| Formula | Symmetry | Functional | Spin polarization P of the electric current (P < 0 for minority spin) [%] |
|---|---|---|---|
| Fe2B7 | C2/m | r²SCAN | 49 |
| Sm₃PbN | No. 221 | r²SCAN | 0.0 |
| NbSiSe | P4/nmm | r²SCAN+rVV10 | 0.0 |
| LaPt₂Si | No. 63 | r²SCAN | 0.0 |
| Ta₂S₃ | No. 162 | r²SCAN+rVV10 | 0.0 |
| NaCu₃Co₄O₁₂ | No. 204 | r²SCAN | -100 |
| LiCo₂O₄ spinel | - | r²SCAN | -100 |
| HfWRe | No. 63 | r²SCAN | 0.0 |
| Y3Pt4Si4 | Immm | r²SCAN | 0.0 |
| MgPtSi | Pnma | r²SCAN | 0.0 |
| VCoGa8 | Pm-3m | r²SCAN | 0.0 |
| Th₂IrCl₂ | No. 164 | r²SCAN+rVV10 | 0.0 |
| ZrOsP | No. 62 | r²SCAN | 0.0 |
| YNiSi | Pnma | r²SCAN | 0.0 |
| CoNi | No. 166 | r²SCAN | 30 |
| Co₂FeO₄ | No. 166 | r²SCAN | 100 |
| monoclinic MoO2 | P21/c | r²SCAN | 0.0 |